{"formula": "InAs (F-43m) with Cl on 6.25% of the As sites (1.1×10²¹ cm⁻³)", "case": "periodic array of neutral dopants, at the undoped r2SCAN+rVV10 lattice, site symmetry mm2", "xc": "r²SCAN", "remark": "not checked against measurements; the host is distorted throughout the cell", "linear lattice dilation per unit dopant density [Å³]": -0.75, "calculated E_g(strained) − E_g(unstrained) for the dopant-induced lattice strain alone [eV]": 0.014}
{"formula": "F-43m SiGe containing 7.3×10²⁰ cm⁻³ of O_Si defects (3.12% of Si sites)", "case": "alloy with chemical order, periodic uncharged dopants, r2SCAN-optimized lattice of the undoped material, site-symmetry group 3m", "xc": "r²SCAN", "remark": "not checked against measurements; another form is close in energy, and other methods may prefer it", "linear lattice dilation per unit dopant density [Å³]": -4.45, "calculated E_g(strained) − E_g(unstrained) for the dopant-induced lattice strain alone [eV]": -0.015}